Calculated properties

When substitutional tantalum on the tungsten sublattice of an unsupported 2H-WSe2 monolayer at 2% tensile biaxial strain is calculated with r2SCAN+rVV10 (remark: such values missed their lab check), the acceptor level (-/0) above Ev is 0.46 eV, the acceptor level (-/0) below Ec is 0.99 eV and the (0/-1) charge transition level relative to the vacuum level is -4.97 eV.

We ran HISS on an O vacancy with 2 neighboring O replaced by 2 N, near the a-HfO2/a-InGaZn4O7 interface (0.6 Å into the a-InGaZn4O7 from interface 1) (remark: one site in one model; one charge is only metastable; the glass itself may hold the carrier; the same calculation in HSE06 missed its lab check) and found that its (-1/-2) charge transition level above the VBM of amorphous InGaZn4O7 is 3.63 eV.

When *CH3CH(CH3)NCHCHO + *O → *CH3CH(CH3)NCHCO + *OH on Ni(111) is calculated with r2SCAN+rVV10//rev-vdW-DF2 (remark: not checked against measurements), the surface reaction energy ΔE, each adsorbate in its own cell is -0.06 eV.

When the aqueous cleavage of the Si-N bond of Si(NH2)2F-NHSiH3 (a cluster model of silicon nitride) by acetic acid (3 additional explicit water molecules, 1 M etchant, associative mechanism) is calculated with ωB97M-V/SMD//B3LYP-D4 (remark: this method missed its lab check; probably overstates the barrier, as another protonated group would leave first; ωB97M-V's Si-N barriers are far below those from measured etch rates), the ΔG‡ at 25 °C (maximum rise in G from the reactants or any prior minimum) is 45.6 kJ mol⁻¹ and the log10(k_Eyring/s⁻¹) per bond at 25 °C with 1 mol/L etchant is 4.8.

When the nitrogen-vacancy pair (N_O–V_Zn) in ZnO (charge -2, spin 1/2, about Cs symmetry, nucleus: Zn with 1 N at 1.90 Å and 3 O at 1.98 to 2.03 Å, 1.9 Å from the atom with the most spin, mean of 2 alike) is calculated with r2SCAN on HSE06 geometries (remark: the isotropic part lacks core polarization), the isotropic hyperfine coupling constant of ⁶⁷Zn is -34.1 MHz and the ⁶⁷Zn anisotropic hyperfine constant b (A∥ = a + 2b) is -2.70 MHz.

When a surface O atom (bonded to Si, and to Hf of the adsorbate; 0.3 Å below the adsorbate-free surface's top heavy atom) beside the adsorbed product of the step O-Hf(C5H5)(NMe2)2* + HCOOH → O-Hf(C5H5)(NMe2)(O2CH)* + HNMe2 (earlier: HfCp(NMe2)3 binds at O-H and loses NMe2 as HNMe2) on OH-terminated α-cristobalite SiO2(101) bearing 4.9 single Si–OH groups per square nanometer (adsorbed at a surface density of 0.61 × 10¹⁴ per cm²) is calculated with r2SCAN ΔSCF on r2SCAN+rVV10 geometries (remark: its lab check passed, but had no case like this; the product may have lower forms), the O 1s BE (vs. E_vac of the adsorbate-free surface, one-point calibration to experiment) is 536.39 eV, the ΔBE(O 1s) vs. the substrate peak is -1.58 eV, the O 1s XPS shift due to initial-state effects, measured from the substrate's own peak is -0.90 eV and the ΔBE_final(O 1s) vs. substrate peak is -0.68 eV.

We ran PBEsol ΔSCF on r2SCAN+rVV10 geometries on a surface Pt atom (bonded to 9 Pt, and to C of the adsorbate; 0.1 Å above the adsorbate-free surface's top heavy atom) beside the adsorbed product of the step RuCp2 → Ru(C5H5)* + C5H5* on bare Pt(111) slab (adsorbed at a surface density of 0.94 × 10¹⁴ per cm²) (remark: its lab check passed, but had no case like this; the program warned about the relaxation's electronic state; the product may have lower forms) and found that its BE(Pt 4f7/2) relative to the Fermi edge with single-line experimental calibration is 71.40 eV and its ΔBE(Pt 4f7/2) vs. the substrate peak is 0.34 eV.

We ran HSE06 ΔSCF on r2SCAN geometries on a metal with a share of the trapped electrons at an O vacancy holding one H (charge -1; with two electrons trapped on metals) in a-In–Ga–Zn–O with cation ratio In:Ga:Zn = 4:2:3 (remark: not checked against measurements; a learned potential made the glass; without the cell's charged background, about 0.2 eV higher per unit of positive charge; most sites may ionize in a larger cell; most sites are probably less stable than at charge +1) and found that its average Zn 2p chemical shift at 4 zinc sites from the mean zinc binding energy in the defect-free film is -0.19 eV, its lowest Zn 2p binding energy shift among 4 Zn sites with respect to the Zn average in the defect-free film is -0.43 eV and its Zn 2p binding energy minus its mean over Zn atoms in the defect-free film, highest of 4 sites where the atom in question is Zn is 0.13 eV.

We ran ωB97M-V//ωB97X-D3(BJ) on SiH3(NH2)⁺ → NH2⁺ + SiH3 (gas phase) (remark: not checked against measurements) and found that its dissociation energy at 0 K is 6.03 eV.

We ran transition-state theory on r2SCAN+rVV10 (no better than guessing on published processes) on the initial uptake of RuO4 after the inhibitor butylphosphonic acid (100 Pa; a full layer wherever it stays) on bare Cu(111) versus methylated amorphous SiO2 (a model of SiOCH), with 2.8 Si-CH3 and 1.4 OH per nm² (precursor partial pressure 10 Pa) (remark: this method missed its lab check on sticking probabilities; first steps on ideal surfaces, not a film's selectivity; one patch of a glass that a learned potential made; the slab may have a lower form; this approach missed its lab check on selectivity; uptake on Cu(111) may be too low; uptake on SiOCH may be too low) and found that its log10 of the uptake selectivity for Cu(111) over SiOCH (ratio of rates) at 150 °C is -0.2, its log10 of the uptake selectivity for Cu(111) over SiOCH (ratio of rates) at 250 °C is -0.3 and its log10 of the uptake selectivity for Cu(111) over SiOCH (ratio of rates) at 350 °C is -0.4.

When a Zn atom (neighbours O at 1.91, 1.99 and 1.99 Å; nearest metal Zn at 2.79 Å; 2.22 Å from the defect) at an O vacancy (charge +1; the missing O was bonded to 3 In and 1 Zn; nearest metals In at 1.9 Å, Zn at 2.2 Å, In at 2.5 Å, In at 2.8 Å and In at 2.9 Å) in a-InGaZnO4 at a low density of 5.53 g/cm³ is calculated with HSE06 on r2SCAN geometries (remark: a learned potential made the glass; this form is never the stable one in HSE06), the s-orbital spin population in the atom's PAW sphere is 0.040 electrons, the p component of the local spin magnetization in the PAW sphere is 0.043 electrons and the nd↑ − nd↓ in the atom's PAW sphere is 0.014 electrons.

We ran DD-RSH-CAM on phosphorus on the nitrogen site (P_N) in alpha-Si3N4 (Wyckoff position 6c, coordinated by 3 Si at an average distance of 1.73 Å) (remark: a charge may not be stable; the carriers may be the host's own) and found that its transition level (4-/2-) above Ev is 7.14 eV and its transition level (4-/2-) below Ec is 0.11 eV.